DFT results

manganese (Mn) (#166) | DFT (LDA) (remark: without LO-TO splitting) | highest Γ-point phonon frequency 302 1/cm
LuSr$_2$AsO$_6$ (#12) | DFT (r2SCAN) | average volume per atom 12.6 A^3/atom
TaHf$_3$C$_2$N$_2$ (#123) | DFT (r2SCAN) | average volume per atom 11.7 A^3/atom
In$_2$Ba$_3$As$_3$P (#5), under 4 GPa | DFT-PBEsol | softest optical mode frequency at q = 0 (negative if unstable) 42.34 1/cm
ordered Cd$_{0.5}$Zn$_{0.5}$S (#160), uniaxially strained by -2.4% along [0001], zero transverse strain | DFT-PBEsol | softest optical mode frequency at q = 0 (negative if unstable) 48.00 1/cm
PbHgLi$_2$O$_4$ (#121) | evGW@r2SCAN | calculated minimum direct energy gap 1.849 eV
RbIF$_6$ (#166) | DFT-PBEsol | elastic stiffness constant C$_{13}$ 5.71 GPa | elastic stiffness constant C$_{33}$ 21.79 GPa | elastic stiffness constant C$_{44}$ 4.28 GPa | Poisson's ratio (Voigt–Reuss–Hill average) 0.307 | longitudinal wave velocity of the polycrystalline aggregate 2.358 km/s | transverse sound velocity v$_t$ of the polycrystalline aggregate 1.244 km/s
MgTaNi2 (P4/mmm) | DFT (r2SCAN) | (ρλ)_ab 11.51 10⁻¹⁶ Ω m² | ρλ along the c-axis 14.89 10⁻¹⁶ Ω m²
ordered Ba$_{0.8}$Ca$_{0.2}$Te (#139), (110)-plane biaxial strain: +2.4%, cell clamped out of plane | DFT-PBEsol | ΔE vs. the undeformed cell 11.71 meV per atom | average in-plane normal stress (+ tensile, − compressive) 1.822 GPa
ordered Sn$_{0.5}$Ge$_{0.25}$Si$_{0.25}$ (#156) | mBEEF | near-Fermi-level density of states (DOS, window half-width ≈ 0.2 eV) 0.189 states/eV per atom | mean carrier speed at the Fermi energy 4.212 10⁵ m/s
fluorite-type platinum dialuminide, -1.2% [001] uniaxial strain | LAK | calculated electronic band gap 0.00 eV; vs measured: unstrained PtAl2 (Fm-3m): band gap 0 eV (a metal, no gap)
AlScN2 (C2/m), -1.5% biaxial strain in the (100) plane | DFT (r2SCAN) (remark: without LO-TO splitting) | highest Γ-point phonon frequency 807 1/cm
NiCo$_2$Sc$_3$ (#123) | DFT (LDA) | near-Fermi-level density of states (DOS, window half-width ≈ 0.4 eV) 0.695 states/eV per atom | spin polarization P close to the Fermi level 2.10 % | maximum spin magnetic moment on a single atom 0.208 μ_B
TiBaLi$_2$O$_4$ (#121) | hybrid DFT (HSE06) | calculated electronic band gap 6.12 eV
wurtzite gallium nitride, (10$\bar{1}$0)-plane biaxial strain: -2% | DFT (r2SCAN) | calculated electronic band gap 2.43 eV; vs measured: unstrained GaN (P63mc): band gap 3.5 eV (bulk)
Cs2Au2TeSe5 (C2) | DD-RSH-CAM+SOC | calculated electronic band gap 2.13 eV